Calculations on F on O's site next to F on O's site in α-quartz GeO2 in P3121 (in its lowest form at each charge) with r²SCAN (remark: the pair may not be bound; its two charges lie on unlike sites or axes; one charge would lose its carrier to a band; not checked against measurements) yield a transition level above valence band (0/-2) of 4.38 eV, a pressure coefficient of the transition level's height above the valence band (0/-2) of -13 meV/GPa and a pressure coefficient of the transition level's depth below the conduction band (0/-2) of 55 meV/GPa.
With HSE06, we obtain for O in an interstitial position (Oᵢ) in alpha-MoTe₂ (remark: a lower state may be missing; a charge may not be stable; this method missed its lab check) a transition level above valence band (0/-1) of 1.14 eV and a transition level below conduction band (0/-1) of 0.07 eV.
With r²SCAN, we obtain for W in an interstitial position (Wᵢ) in monoclinic HfO₂ (N↑ − N↓ equivalent to 1 μB at q = +5 and 0 μB at q = +4) (remark: the spin is unsure; an unsure charge correction; this method missed its lab check) a transition level above valence band (+5/+4) of 1.23 eV and a transition level below conduction band (+5/+4) of 3.36 eV.
Calculations on a freestanding 2H-phase WS₂ monolayer with one W atom replaced by Ta under 2% in-plane biaxial compression with dielectric-dependent range-separated hybrid r²SCAN (remark: depends on the cell's size; such values missed their lab check) yield a transition level above valence band (0/-1) of 0.92 eV, a transition level below conduction band (0/-1) of 2.21 eV and a transition level relative to the vacuum level (0/-1) of -5.44 eV.